Task: estimate the r²SCAN result for Pt substituting for Ru in Mg3Ru2Ga3 (P-62m) (1 in 6).
Answer: DOS within ~0.4 eV of EF 0.437 states/eV per atom

Task: estimate the rMS-RPBEl result for substitutional I on the Te site (I_Te) (site 1 of 2) in P1 Sn1 Te2 Y4 (P2/m, No. 10) (1 out of 8).
Answer: DOS within ~0.4 eV of EF 0.341 states/eV per atom

Q: What does WC give for Mg3 Pt12 Sc1 (P4/mmm, No. 123)?
A: The DOS within ~0.4 eV of EF is 0.766 states/eV per atom.

Q: What does rev-vdW-DF2 give for 4Hc-TaSe₂?
A: The DOS within ~0.4 eV of EF is 0.679 states/eV per atom.

Task: estimate the HSE result for a neutral Rh vacancy defect (Vac_Rh) in B2 Ba1 Rh2 (I4/mmm, No. 139) (25-atom simulation cell).
Answer: DOS within ~0.4 eV of EF 0.267 states/eV per atom

Task: estimate the r²SCAN result for substitutional Cu on the Ni site (Cu_Ni) in Ni1 Si2 Zr1 (Cmcm, No. 63) (1 out of 8).
Answer: DOS within ~0.4 eV of EF 0.251 states/eV per atom

Task: estimate the HSE result for Au3 Zn8 (C2/m, No. 12).
Answer: DOS within ~0.4 eV of EF 0.181 states/eV per atom

Task: estimate the GGA-PBEsol result for Ga1 N2 Zr3 (P6₃/mmc, No. 194).
Answer: DOS within ~0.4 eV of EF 0.443 states/eV per atom

Q: What does vdW-DF3-opt2 give for substitutional Pb on the Al site (Pb_Al) (site 1 of 2) in Al3 Ni4 Zn1 (P4/mmm, No. 123) (1 out of 12)?
A: The DOS within ~0.4 eV of EF is 0.444 states/eV per atom.

Task: estimate the HSE result for substitutional Au on the Pt site (Au_Pt) in L12 PtNi₃ (Pm3̄m, No. 221) (1 out of 8) (remark: doubtful: the cells may be in different spin or electronic states, so their differences needn't come from the stated change).
Answer: DOS within ~0.4 eV of EF 0.347 states/eV per atom, near-EF spin polarization -59.06 %, total magnetization of the cell 27.21 μ_B and maximum local spin moment 1.114 μ_B

Task: estimate the r²SCAN result for substitutional Sb on the Sn site (Sb_Sn) in antiperovskite Co₃SnC (1 out of 7).
Answer: DOS within ~0.4 eV of EF 0.510 states/eV per atom, near-EF spin polarization -30.68 %, total magnetization of the cell 20.05 μ_B and maximum local spin moment 0.995 μ_B

Q: What does r²SCAN give for Cu3 Mg2 Pd3 (Pmmm, No. 47)?
A: The DOS within ~0.4 eV of EF is 0.236 states/eV per atom.